Simulation summary

Task: estimate the PBEsol at r2SCAN's lattice result for the tin–nitrogen complex (Sn$_\text{Hf}$–N$_\text{i}$) in monoclinic hafnia (C1-symmetric defect with net charge +2).
Answer: mean distance from N to 2 O neighbours (for the defect's N) 1.365 Å

Q: What does PBEsol at r2SCAN's lattice give for the nitrogen interstitial in baddeleyite (zirconium dioxide) (C1-symmetric defect with net charge +2)?
A: The mean distance from N to 2 O neighbours (for the defect's N) is 1.365 Å.